With r²SCAN+rVV10, we obtain for the reaction Si-H* + AlH3(NMe3) → Si-AlH2(NMe3)* + H2 (ligand exchange on a hydrogen-ended surface) on Si(100)-(2×1), with one H on each dimer atom (1.18 nm² cell) (remark: not checked against measurements) a reactant E_ad (negative for exothermic adsorption) of -0.42 eV, an E(separated products) − E(separated reactants) of -0.58 eV and a ΔE_rxn from separated reactants to products still adsorbed on the surface of -0.49 eV. Calculations on polar Pca2₁ Hf0.5Zr0.5O2 containing Be on 3.12% of cation sites together with compensating O-site vacancies on 1.56% of O sites ((001) film, -2% biaxial strain, Zr16Hf15BeO63 SQS cell, homogeneous polarization switching with polar and spacer layers interchanged) with r²SCAN+rVV10 (remark: this method missed its lab check; real films switch at far lower fields) yield an intrinsic coercive field from the maximum slope of the switching path, forward of 11.7 MV/cm and an intrinsic coercive field from the maximum slope of the switching path, backward of 11.5 MV/cm.